Computed values

## La<sub>2</sub>Cu<sub>6</sub>In (space group #164)
PET-MAD-S 1.6 (machine-learned potential) results
shear modulus (VRH average): 17.36 GPa
E<sub>VRH</sub>: 48.35 GPa
C<sub>11</sub>: 87.84 GPa
C<sub>12</sub>: 63.34 GPa
C<sub>13</sub>: 70.43 GPa
C<sub>33</sub>: 96.37 GPa